DFT results

r2SCAN+rVV10 gives an AbA–BcB–CaC–BcB–CaC–AbA-stacked 6-layer MoS2 slab (stacking sequence read from the bottom up, capital letters denote anions) (remark: not checked against measurements) a share of the conduction band minimum on layer 5 from the bottom of 0.00 % and a share of the conduction band minimum on layer 6 from the bottom of 0.00 %.